Formula  Space group  Functional  Elastic Debye temperature [K]
PbMg2Se2Te  Cmc21  DFT-r2SCAN  149.6
BaSrSn3O8  Cm  rigid-ion Morse (force field)  336.2
CuCaO2  Cmmm  DFT-PBEsol  559.0
SnPbZn2Te4  P2/m  PET-OMAD-S (machine-learned potential)  174.4
NaAgGaBO4  I-4  MACE-MPA-0 (machine-learned potential)  442.7
Zr2TeSe  Pmc21  SevenNet-0 (machine-learned potential)  265.9
HfCuNS  R-3m  DFT-PBEsol  369.7
AlVO4  Cmcm  MACE-MPA-0 (machine-learned potential)  623.3
Mg3SrBa4Si4  Pm  DFT-r2SCAN  227.4
Zn3LaSi  Fmm2  DFT-r2SCAN  375.8
Cu5Pd4  Immm  DFT-PBEsol  336.0
CdSn5Te5Se  Cm  PET-MAD-S 1.6 (machine-learned potential)  139.8